trigonal Ba2Cu7Sb in P312, #149; r2SCAN; E_form: -0.19 eV atom⁻¹
orthorhombic ScGe in Cmcm, #63; r2SCAN; E_form: -0.90 eV atom⁻¹
hexagonal NiSe; r2SCAN; E_form: -0.35 eV atom⁻¹; vs expt.: NiSe (phase not stated): formation enthalpy -14.7 kcal/mol (precipitated)
CuThON in R3m; r²SCAN+rVV10; E_form: -1.87 eV atom⁻¹
tetragonal MgCl2 in I-42d, #122; r2SCAN; E_form: -2.06 eV atom⁻¹; vs expt.: MgCl2 (R-3m): formation enthalpy -644 kJ/mol (298 K)
monoclinic Hg3O2Cl2 in P21/c, #14; r2SCAN; E_form: -0.58 eV atom⁻¹
cubic Mg3PCl3 in Pm-3m, #221; r²SCAN+rVV10; E_form: -1.68 eV atom⁻¹
trigonal Zr2Tl2N in P-3m1, #164; r²SCAN+rVV10; E_form: -0.79 eV atom⁻¹
tetragonal CsNdTi2O6 in P4/mmm, #123; PBEsol; E_form: -3.04 eV atom⁻¹
monoclinic K4In2O3 in C2/m, #12; optB86b-vdW; E_form: -1.25 eV atom⁻¹
cubic Hf2ReOs in Fm-3m, #225; r2SCAN; E_form: -0.56 eV atom⁻¹
vacancy-ordered double perovskite Cs2SnCl6; r²SCAN+rVV10; E_form: -1.88 eV atom⁻¹
rhombohedral NaYSe2 in R-3m, #166; r²SCAN+rVV10; E_form: -2.00 eV atom⁻¹
tetragonal LaCoSi3 in I4mm, #107; r2SCAN; E_form: -0.62 eV atom⁻¹
orthorhombic LiMgVO4 in Cmcm, #63; r²SCAN+rVV10; E_form: -2.77 eV atom⁻¹
Al2TeO6 in P42/mnm; r²SCAN+rVV10; E_form: -2.45 eV atom⁻¹